- a-InGaZnO4 (low density, 5.53 g/cc), O atom (bonded to 2 In and 1 Zn; 3.89 Å from the defect) at an O vacancy (charge +2; the missing O was bonded to 2 In and 1 Ga; nearest metals In at 2.2 Å, Ga at 2.3 Å, In at 2.4 Å, In at 3.3 Å and Ga at 3.6 Å): r2SCAN (remark: such values missed their lab check; a learned potential made the glass; the sign means little, as η is near 1) quadrupole coupling C_Q of ¹⁷O 2.95 MHz, field-gradient asymmetry η 0.99